Mg<sub>3</sub>Cd<sub>3</sub>S<sub>4</sub>Te<sub>2</sub> in P3m1 by hybrid DFT (HSE06) → V/N 27.4 Å3/atom
ordered AgSn<sub>0.5</sub>Ge<sub>0.5</sub>Br<sub>3</sub> in R3, ε_[0001] = -1.5%, uniaxial by PET-MAD-S 1.6+D3(BJ) (machine-learned potential) → V/N 30.8 Å3/atom
B<sub>2</sub>NP in R3m, ε<sub>biax</sub> = +1.5% in the (10-10) plane by GFN1-xTB (tight binding) → V/N 9.2 Å3/atom
Ta<sub>2</sub>NbCN<sub>2</sub> in Pm by r2SCAN+SOC → V/N 11.7 Å3/atom